DFT results

Task: estimate the PBE result for AlZrNi2In (Cmmm) (remark: doubtful: it includes the strain energy of another functional's geometry).
Answer: formation energy -0.35 eV/atom

Task: estimate the r2SCAN result for a two-dimensional crystal of MoSeTe (remark: doubtful: it includes the strain energy of another functional's geometry).
Answer: formation energy -0.49 eV/atom